Calculated properties

Calculations on the band of the less bonded N-H stretch of hydrogen-bonded NH2 bonded to Hf and Si (one mode per cell) at the reacting site after the step N-H* + HfI4 → N-HfI3* + HI on β-Si3N4(0001) with 6.0 NH2 and 6.0 NH per nm² (1.5 nm² cell) with rev-vdW-DF2 (remark: the product may have lower forms) yield an average length of the stretching bonds of 1.032 Å. Calculations on a C atom (bonded to 2 H, C and Al; one of 3 alike) of intact adsorbed Al(iBu)3 on hydroxylated α-Al2O3(0001), with 15.3 bridging OH per nm² (coverage 0.73 per nm²) with PBEsol ΔSCF on r2SCAN+rVV10 geometries (remark: its lab check passed, but had no case like this) yield an EB(C 1s) (adsorbate-free surface E_vac = 0, calibrated to one experimental line) of 287.44 eV. Calculations on W on Hf's site next to a vacancy of Hf in monoclinic HfO2 in P21/c (charge -3, spin 1/2, about C1 symmetry) with PBEsol on HSE06 geometries yield an integrated spin density summed over all Hf sites of 0.08 electrons, an integrated spin density summed over all O sites of 0.27 electrons and an integrated spin density summed over all W sites of 0.65 electrons. Calculations on the C_Ni–C_Ni pair (both C atoms off-center) in nickel monosilicide (NiSi) in Pnma, #62 (MnP prototype, 96 atoms in the defect-free supercell) with PBEsol on rescaled r2SCAN geometries (remark: not checked against measurements; may include binding to the vacancy beside C; the two sharing one site, which wasn't tried, may be lower; the interaction reaches far, so further shells and periodic images may matter) yield an Eb of the most stable configuration found (Eb > 0 for attraction) of 1.348 eV. With HISS, we obtain for Cl_i in a-In-Ga-Zn-O (In:Ga:Zn = 1:4:1) (EF at the CBM, referenced to ½Cl2) (remark: a learned potential made the glass; not checked against measurements) a site-to-site variation (standard deviation) of ΔHf for the defect with charge -1 of 0.58 eV. With binary-encounter-Bethe (BEB) theory on G0W0 levels//ωB97X-D3(BJ), we obtain for gaseous SiF3(NiPr2) (name: (diisopropylamino)trifluorosilane) (remark: this method missed its lab check) a peak total electron-impact ionisation cross-section of 24.2 Å². Calculations on SiH3N(CH3)2* dissociation to SiH2N(CH3)2* + H* on the (111) face of Si-terminated NiSi2 carrying 5.2 CH2CHCH2 per nm² (supercell area of 1.15 nm²) with harmonic transition-state theory on RPBE//rev-vdW-DF2 (remark: the layer has a lower arrangement that the search missed; the surface itself rearranges; the search may have missed a lower arrangement of the layer; the barrier may be too low, as DFT didn't follow the whole path; may be too fast, as any rise to the separated fragments isn't counted) yield a log10 of the reactive sticking coefficient at 300 °C, neglecting site blocking by the layer of -28.2. Calculations on a-Ti60W15N25 (quenched from the melt) with PBEsol (remark: a learned potential made the glass) yield a mass density ρ of 7.43 g/cm^3. With r2SCAN+rVV10, we obtain for Re replacing As in α-arsenic triselenide (4e Wyckoff site, 3 Se neighbours, mean distance 2.43 Å) (remark: this charge state isn't settled) a Bader charge of the Re atom in charge state +2 of 0.99 e and a Bader charge of the Re atom in charge state +1 of 0.92 e. Calculations on Si migration by the vacancy mechanism in RhAl in Pm-3m (starting from Si on Rh's site and a vacancy of Rh, whose lowest pair has Si moved to Al's site) with r2SCAN yield a Bader charge of Si in the lowest-energy configuration of 0.33 e, a local magnetic moment on Si in the most stable configuration of 0 Bohr magnetons, a defect-induced volume change upon relaxation, lowest-energy state of -1.7 Å³, a shortest Si–Rh interatomic distance in the most stable configuration of 2.43 Å and a shortest Si–Al interatomic distance in the most stable configuration of 2.60 Å. Calculations on the vapor-phase conversion of MoI4 and BCl3 into MoClI3 and BCl2I by exchange of ligands with ωB97X-D3(BJ) yield a relative entropy of the step-2-of-2 transition state with respect to the separated reactants at 298 K and 1 bar, triplet pathway of -160.6 J/(mol K) and a ΔZPE‡ of step 2 of 2, triplet, vs. separated reactants of 0.0 kJ/mol. Calculations on the band of the antisymmetric Hf-Cl stretch of Cl bonded to Hf and Ti (one mode per cell) at the reacting site after the step HfCl4 → HfCl3* + Cl* on clean TiN(100) (1.2 nm² surface cell) with r2SCAN+rVV10 (remark: such values missed their lab check in r2SCAN+rVV10; the product may have lower forms) yield a harmonic frequency ω of 353 cm^-1. Calculations on Ga on In's site next to N on O's site in bixbyite In2O3 in Ia-3 (charge +2, spin 1/2, on the In site with 6 O at a mean 2.19 Å, about C1 symmetry, nucleus: Ga with 4 O at 1.91 to 2.05 Å and 1 N at 1.92 Å, part of the defect, 1.92 Å from the atom with the most spin) with DD-PBE0 on HSE06 geometries (remark: the isotropic part lacks core polarization) yield a ⁶⁹Ga isotropic hyperfine coupling of -98.1 MHz and an axial hyperfine coupling constant b of ⁶⁹Ga (with A∥ = a + 2b) of 3.07 MHz. With HSE06, we obtain for Si replacing Ga in ordered Ga0.5Al0.5Sb in P-4m2, #115 (ordered phase of the alloy) (remark: spin-orbit coupling matters here, and is left out; a less sure level; this method missed its lab check) a charge-state transition level (+/0) referenced to the VBM of 1.03 eV and a charge-state transition level (+/0) under the CBM of 0.06 eV. Calculations on B replacing Ga in ordered Ga0.75Al0.25P in P-43m, #215 (ordered phase of the alloy) with HSE06 yield an only stable charge state of 0.00 e. With r2SCAN, we obtain for polar orthorhombic (Pca21) ZrO2 with Pr on 6.25% of the cation sites and compensating vacancies on 1.56% of the O sites (stress-free, one quasi-random Zr30Pr2O63 cell, uniform polarization reversal through the tetragonal structure) (remark: not checked against measurements) a ferroelectric switching barrier of 41.8 meV per formula unit, an energy of the switched state relative to the initial state, with the dopant sites unchanged of 31.9 meV per formula unit and a Ps = ΔP/2 along the c axis of 44.7 μC/cm2. With HSE06-D3(BJ)//r2SCAN+rVV10, we obtain for the etch step (*O)2SiF2 + HCl(g) → (*O)SiClF2 + *OH (HCl breaking the Si-O back bond; once the site has reacted with 1 HF) on α-cristobalite SiO2(101) with 4.9 NH2 per nm² (cell area 1.63 nm²) (remark: the surface is metastable, as it has a lower form) a theoretical pre-reaction bandgap of the thin slab with surface states of 6.10 eV, a highest occupied level of the slab relative to the vacuum level before reaction of -6.87 eV, an E_LUMO (slab, before reaction, vs. vacuum) of -0.76 eV and a theoretical E_gap (thin slab, incl. surface states, products adsorbed) of 6.20 eV. With LAK on r2SCAN geometries, we obtain for an O atom (bonded to 3 In and 1 Ga; 3.03 Å from the defect) at an O vacancy holding one H (charge -1; as H on metal; the missing O was bonded to 1 In, 1 Ga and 1 Zn; nearest metals Ga at 1.6 Å, In at 1.9 Å, Zn at 1.9 Å, Ga at 3.2 Å and In at 3.5 Å) in a-InGaZnO4 (cooling rate 3 K/ps) (remark: such values missed their lab check; a learned potential made the glass; metals trap two of the electrons, and in HSE06 such forms are almost never as stable as charge +1; includes a lasting rearrangement of the glass) a C_Q (e²qQ/h) of ¹⁷O of 3.32 MHz. With harmonic transition-state theory on r2SCAN+rVV10//rev-vdW-DF2, we obtain for the reaction Ir(MeCp)(cod)* → Ir(cyclo[CCH2CH2CHCHCH2CH2CH])(MeCp)* + H* on Ir(111) precovered with 3.7 NH per nm² (1.61 nm² cell, cod: 1,5-cyclooctadiene) (remark: the same calculation in rev-vdW-DF2 missed its lab check on clean surfaces' barriers; the layer has a lower arrangement that the search missed; the search may have missed a lower arrangement of the layer; may be too fast, as any rise to the separated fragments isn't counted) a log10 of the forward rate coefficient in s⁻¹ at 200 °C of 4.5, a log10 of the forward rate coefficient in s⁻¹ at 300 °C of 5.9 and a log10 of the forward rate coefficient in s⁻¹ at 400 °C of 7.0. Calculations on a substrate-free Hf0.5Zr0.5O2 film 6 cation layers thick, cut parallel to the (001) plane of the monoclinic P21/c crystal (Hf–Zr plane-alternated film, 2×1 periodicity, bare, 2 In_Hf and 1 V_O per cell of area 53 Å², dopants in the second cation layer on the lower-vacuum-level side of the undoped film) with PBEsol on r2SCAN+rVV10 geometries (remark: not checked against measurements; includes a lasting rearrangement of the host) yield a dopant solution energy per In atom, bixbyite In2O3 consumed and monoclinic HfO2 released of 0.634 eV per In and a vacuum-level shift on doping at the face where the level was initially higher minus that at the face where it was initially lower of -0.32 eV. Calculations on an O atom (bonded to 3 Ga; 2.50 Å from the defect) at an O vacancy holding two H (charge +2; as one H on metal and a hydroxyl; the missing O was bonded to 2 In and 2 Ga; nearest metals Ga at 1.8 Å, Ga at 1.9 Å, In at 2.7 Å, In at 3.2 Å and Ga at 3.5 Å) in amorphous In-Ga-O with In:Ga = 2:1 with HSE06 on r2SCAN geometries (remark: such values missed their lab check; a learned potential made the glass; includes a lasting rearrangement of the glass) yield a C_Q (e²qQ/h) of ¹⁷O of 4.96 MHz. With BEEF-vdW on rev-vdW-DF2 geometries, we obtain for an ordered monolayer of the amine C10H6F17N (R-NH2 → RNH2*, R = 1H,1H,2H,2H-perfluorodecyl) on pristine Co(0001) (remark: not checked against measurements; a small difference, which magnifies errors) a reaction energy per additional molecule as coverage goes from 2.72 to 3.17 nm⁻² (negative if favourable) of -0.9 eV and a reaction energy per additional molecule as coverage goes from 3.17 to 3.81 nm⁻² (negative if favourable) of -1.5 eV. With HSE06, we obtain for a substitutional Be dopant in cubic diamond (carbon) (+1 charge state with 3 unpaired e⁻) (remark: from a small supercell, whose images affect the defect strongly) a d(Be–C) to the closest C atom of 1.69 Å, a spring constant for stretching between beryllium and the closest carbon atom of 14.6 eV/Å², a d(Be–C) for the 2nd–4th nearest C atoms of 1.70 Å and a Be–C stretching force constant for the 2nd to 4th nearest C atoms of 11.1 eV/Å². With r2SCAN+rVV10, we obtain for the (0001) surface of AlN with an F : top-Al ratio of 3 : 4, loaded with 6.0 HF/nm² (1.00 nm² supercell) (remark: a rebuilt layer, which a real surface needn't reach; the polar slab has an unscreened field) a pre-modification mean Bader charge of surface Al that becomes bonded to 1 added F of 2.52 e, a mean net atomic charge (Bader) after modification, surface Al with 1 added F neighbours of 2.55 e, a mean back-bond length before the modification step for surface aluminum that takes up 1 added F (only bonds to fluorine and nitrogen that remain intact) of 1.877 Å and an average bond length d_avg of unbroken back bonds to F and N (modified surface, surface Al bonded to 1 added F) of 1.937 Å.